First-principles data

## sigma-nickel(II) pyrophosphate
r2SCAN+U results
net spin moment: 0.00 μB/atom

## Fe6Si2B in P-62m, (11-20)-oriented surface
r²SCAN results
E_surf: 2.37 J/m^2

## Ba2NiReO6 in Fm-3m
r²SCAN results
fraction of the positive contribution to thermal expansion canceled by modes with negative Grüneisen parameters at 300 K (r2SCAN): 0.00 %
direction-averaged CLTE at 300 K (full QHA with r2SCAN): 12.2 10⁻⁶/K
isochoric thermal pressure coefficient with all vibrational modes fully excited (r2SCAN): 5.61 MPa/K

## AgAlTe2 (silver aluminium telluride) in I-42d
r2SCANh results
high-frequency dielectric constant: 7.10
lowest optical phonon frequency at Γ: 33 cm^-1
ω_max(Γ) with LO–TO splitting: 334 cm^-1

## Ag3SnTe3 in R-3
HSE06 results
enthalpy of formation: -0.16 eV/atom

## Zr4GeTe5 in C2/m
r2SCAN+rVV10 results
bulk modulus B: 57 GPa

## rutile magnesium fluoride in P42/mnm
r²SCAN results
bulk modulus B: 105 GPa
measured: bulk modulus = 97.1 GPa (rutile, single crystal, 298 K, isothermal, high-pressure X-ray diffraction)

## ordered Ge0.25Si0.75 in P-4m2
HSE06 results
calculated lowest direct bandgap: 1.20 eV
calculated band gap with SOC: 0.88 eV

## Y5As4S in Immm
linear response in r2SCAN results
electron-phonon mass enhancement parameter λ: 0.17

## Y3GaO6 in Cmc21
Boltzmann equation in r2SCAN results
wave-like tunneling fraction of the lattice thermal conductivity at 300 K from the Boltzmann transport equation with r2SCAN: 7.74 %
r2SCAN Boltzmann-transport lattice thermal conductivity anisotropy (highest/lowest direction) at 300 K: 1.66
lowest directional κ_L at 300 K (r2SCAN): 4.37 W/(m·K)
average frequency-normalised phonon linewidth at 300 K (Boltzmann transport, r2SCAN): 1.81 %
average lattice thermal conductivity at 300 K from the Boltzmann transport equation with r2SCAN: 5.73 W/(m·K)

## ThOTe (thorium oxytelluride) in P4/nmm, temperature: 600, bands: hse06, carriers: holes, doping: 19
r2SCAN's bands fitted to HSE06's (with spin-orbit coupling) results
SOC-included HSE06 gap of the input bands: 0.49 eV

## SrZrSe3 (strontium zirconium selenide) in Pnma
r²SCAN results
LTC in the direction of easiest heat flow at 300 K from the phonon Boltzmann equation at the r2SCAN level: 2.48 W/(m·K)